At the HSE06 level, RbBa<sub>2</sub>AsO [Pnma] shows a calculated band gap of 1.3 eV.
At the HSE06 level, Ga2GeSiSe2 [R-3m] shows a calculated band gap of 1.2 eV.
At the r2SCAN level, Ni<sub>6</sub>Sn<sub>5</sub> [C2/c] shows a calculated band gap of 0.0 eV.
According to HSE06, Rb<sub>2</sub>MgZn<sub>2</sub>Si<sub>2</sub>H<sub>10</sub> [P-1] has a calculated band gap of 3.0 eV.
According to HSE06, Ba<sub>2</sub>PtSe [P6<sub>3</sub>/mmc] has a calculated band gap of 1.4 eV.
At the HSE06 level, Cs<sub>3</sub>TaTe<sub>4</sub> [Pnma] shows a calculated band gap of 2.4 eV.
At the r2SCAN level, OsPTe [P2<sub>1</sub>/c] shows a calculated band gap of 1.5 eV.
According to HSE06, Cu<sub>2</sub>ZnGeTeS<sub>3</sub> [Cm] has a calculated band gap of 1.2 eV.
According to HSE06, ZnLi2GeS4 [Pc] has a calculated band gap of 3.9 eV. Experiment gives it a band gap of 3.49 eV (β, monoclinic).
According to HSE06, Ba<sub>3</sub>Ca<sub>2</sub>As<sub>3</sub> [P6<sub>3</sub>/mcm] has a calculated band gap of 0.3 eV.
According to G0W0 with spin-orbit coupling, Ba<sub>2</sub>HfSiO<sub>6</sub> [Fm-3m] has a calculated band gap of 6.3 eV.
At the HSE06 level, YGeTe<sub>3</sub> [R-3] shows a calculated band gap of 1.5 eV.
According to HSEsol, LiCd15Ge15BiAs32 [P-4] has a calculated band gap of 0.4 eV.
According to r2SCAN+rVV10, AgCuWTe<sub>4</sub> [I222] has a calculated band gap of 0.7 eV.
According to r2SCANh, Sn<sub>7</sub>Ge<sub>15</sub>IrO<sub>44</sub>(PO<sub>4</sub>) [P1] has a calculated band gap of 2.0 eV.
According to r2SCAN+U, TlMnF<sub>3</sub> [Pm-3m] has a calculated band gap of 3.4 eV.
According to r2SCAN, BiBeO(PO<sub>4</sub>) [P3<sub>1</sub>] has a calculated band gap of 4.0 eV.
According to HSE06, Sr<sub>3</sub>Ca<sub>3</sub>CuNi<sub>4</sub>O<sub>15</sub> [C2] has a calculated band gap of 2.0 eV.
According to HSE06, NaMg2GaTe4 [Pmn21] has a calculated band gap of 2.8 eV.
According to r2SCAN, B30 Cd3 Cs1 Mg6 Ti11 Zn1 [P31m] has a calculated band gap of 0.0 eV.
According to HSE06, Mg6Ti9N16 [P2/m] has a calculated band gap of 1.0 eV.
According to HSE06, Bi3O4(NO3)2 [P2] has a calculated band gap of 1.5 eV.
At the HSE06 level, Ba2SrTi2O7 [I4/mmm] shows a calculated band gap of 3.5 eV.
According to HSE06, Ti16Ge8O47Se [Pm] has a calculated band gap of 3.6 eV.